First-principles data

r2SCAN+SOC run on KLiCdH4 (P63) finished: r²SCAN bandgap including SOC = 4.44 eV
r2SCAN+SOC run on yttrium sesquisulfide (P21/m) finished: r²SCAN bandgap including SOC = 1.49 eV [experimental value: Y2S3 (monoclinic, P21/m): band gap = 2.58 eV]
r2SCAN+SOC run on K2TlLaF8 (P2/m) finished: r²SCAN bandgap including SOC = 3.62 eV
r2SCAN+SOC run on BaTe2 (C2/c) finished: r²SCAN bandgap including SOC = 0.45 eV